Computed values

compound; symmetry; method; result
SnP2Se6; R3; r2SCAN+rVV10; vibrational Helmholtz energy A_vib at 200 K 7 meV per atom
Tl2HgGeTe4; I-42m; r2SCAN+rVV10; vibrational Helmholtz energy A_vib at 100 K 1 meV per atom
PbBi2CdO6; R3; r2SCAN; vibrational Helmholtz energy A_vib at 298 K 4 meV per atom
YCuZrS4; Imma; r2SCAN; vibrational Helmholtz energy A_vib at 298 K -9 meV per atom